| Crystal | Symmetry | Case | Theory | Remark | Result |
|---|---|---|---|---|---|
| the aqueous cleavage of the Ge-O bond of GeCl3-OGeH3 (a cluster model of GeO2) by F⁻ | - | 3 further explicit waters, etchant at 1 mol/L, an alternative to the lowest path found, associative path | ωB97M-V/SMD//B3LYP-D4 | this method missed its lab check | Gibbs free energy barrier at 25 °C (largest rise from the reactants or any preceding minimum) 49.7 kJ/mol |
| clean Al(111) surface after uptake of 7.3 H atoms/nm² | - | A = 0.83 nm² per surface cell | r2SCAN+rVV10 | a rebuilt layer, which a real surface needn't reach; this method missed its lab check on level shifts | work function Φ 4.27 eV; work function change relative to the unmodified surface 0.08 eV |
| pair of neutral Ti atoms in vacuum | - | lowest state found, head-on (180° c.m. scattering), c.m. energies | scalar-relativistic ωB97M-V | not checked against measurements | closest-approach distance at 1 eV 1.627 Å; closest-approach distance at 3 eV 1.517 Å; closest-approach distance at 10 eV 1.347 Å; closest-approach distance at 30 eV 1.154 Å; closest-approach distance at 100 eV 0.912 Å; closest-approach distance at 300 eV 0.696 Å |
| MgAl2O4 spinel | Fd-3m | interstitial B | DD-RSH-CAM | a lower state may be missing; a further charge may be stable; this method missed its lab check | highest stable defect charge state 3 e; lowest stable charge state -3 e |
| reaction MoHCp2* → MoH(Cp)* + (Cp)* on Mo(110) | - | - | harmonic transition-state theory on optB88-vdW//rev-vdW-DF2 | the same calculation in rev-vdW-DF2 missed its lab check on barriers; the saddle has no imaginary mode on a rigid slab | log10(k<sub>f</sub>/s⁻¹) at 200 °C 10.3; log10(k<sub>f</sub>/s⁻¹) at 300 °C 10.8; log10(k<sub>f</sub>/s⁻¹) at 400 °C 11.1; log10 of the reverse reaction rate per site in s⁻¹ at unit coverages and 300 °C 8.4 |
| 1.3×10²¹ cm⁻³ Sn-doped SiC (polytype 4H, P63mc, C-site dopant fraction 2.78%) | - | neutral dopant in a periodic supercell, hexagonal site with 4 Si neighbors, undoped r2SCAN lattice parameters, 3m site symmetry, without SOC | r²SCAN | not checked against measurements; another form is close in energy, and other methods may prefer it | electron–dopant coupling strength (RMS matrix element × cell volume, Δk = 0.79 Å⁻¹, 0.40 eV from the CB edge) 68 eV Å³ |
| gas-phase reaction GeH3(CF3) → GeH3 + CF3 | - | - | a collision-limit estimate on CCSD(T)//PBE0-D3(BJ) | not checked against measurements | log10 of an upper bound on the high-pressure rate constant in s⁻¹ at 200 °C -16.8; log10 of an upper bound on the high-pressure rate constant in s⁻¹ at 300 °C -10.7; log10 of an upper bound on the high-pressure rate constant in s⁻¹ at 400 °C -6.4 |
| wurtzite ZnO | P63mc | Mn on Zn's site, charge +2, spin 3/2, about Cs symmetry, nucleus: Zn with 4 O at 1.94 to 2.13 Å, 3.28 Å from the atom with the most spin, mean of 3 alike | HSE | the isotropic part lacks core polarization | principal component of A(⁶⁷Zn) with the smallest absolute value 1.71 MHz; ⁶⁷Zn principal hyperfine coupling constant (intermediate in magnitude) 1.82 MHz; ⁶⁷Zn A-tensor principal value (largest by magnitude) 2.36 MHz |